Computed values

We ran LDA on a neutral O vacancy (site 3 of 9) in Al2O3 (space group Pm) (30-atom cell, Al-rich) (remark: doubtful: it includes the strain energy of another functional's geometry) and found that its defect formation enthalpy ΔH_f is 1.54 eV.

We ran r2SCAN on the neutral V_{S} defect in Sr₄SSe₃ (space group P2/c, No. 13) (vs. pure elements, 32 atoms/cell) and found that its defect formation enthalpy ΔH_f is 5.37 eV.

We ran PBEsol on the neutral V_{Mn} defect in SnIn₂MnO₆ (space group R3, No. 146) (vs. pure elements, 40 atoms/cell) and found that its defect formation enthalpy ΔH_f is 2.04 eV.

When the neutral V_{In} defect (site 3 of 6) in AlIn₆P₂As₅ (space group Cm, No. 8) (vs. pure elements, 42 atoms/cell) is calculated with rMS-RPBEl (remark: doubtful: it includes the strain energy of another functional's geometry), the defect formation enthalpy ΔH_f is 3.22 eV.